r²SCAN+rVV10 predicts that the band of the Si-O stretch of OH bonded to Si (mixed with the motion of the slab's own bonds; the lower in wavenumber of 2 such; 2 modes per cell) at the reacting site after the step O-H* + SiH3(NiPr2) → O-SiH3* + HNiPr2 on amorphous SiO2 surface with 4.1 OH groups per nm² (cell area 1.5 nm²) (remark: such values missed their lab check in r2SCAN+rVV10; one small patch, and a learned potential made the glass; the product may have lower forms) has a harmonic freq. (intensity-weighted avg.) of 949 cm^-1 and a harmonic frequency with H replaced by D of 936 cm^-1.